Q: What does SCAN+rVV10 give for W substituting for Pt in PtCu3 (Pm-3m) (1 in 8) (remark: doubtful: the average over energy may be far from the value at the Fermi level itself, and can even change the other way)?
A: The density of states within about 0.4 eV of the Fermi level is 0.473 states/eV per atom.